| Crystal | Space group | System | Method | Remark | Result |
|---|---|---|---|---|---|
| rhombohedral MgZn<sub>6</sub>Se<sub>7</sub> | #160 | - | DFT (r2SCAN) | - | CBM effective mass 0.13 m₀ |
| trigonal HgCdSTe | #156 | - | DFT (PBEsol) | - | mean atomic volume 29.5 Å3/atom |
| tetragonal Mo<sub>4</sub>CuGa | #97 | in the unit cell of Ta<sub>4</sub>CuGa | PBEsol+SOC | - | density of electronic states g(E) within roughly 0.2 eV on either side of the Fermi level 0.702 states/eV per atom |
| rhombohedral TaNb<sub>5</sub>C<sub>3</sub> | #146 | - | WC | doubtful: it includes the strain energy of another functional's geometry | formation enthalpy -0.57 eV/atom |